First-principles data

Within TASK, Mn2Hg2STe3 (space group R3m) is found to have a density of states N(E) averaged over approximately E_F ± 0.2 eV of 0.039 states/eV per atom, a spin polarization near the Fermi level of 47.70 % and a largest single-site spin moment (m_max) of 4.514 μ_B.
Zr2PdNi3Al2 (space group P3m1) was studied in r2SCAN+SOC, where its density of states N(E) averaged over approximately E_F ± 0.2 eV equals 0.635 states/eV per atom.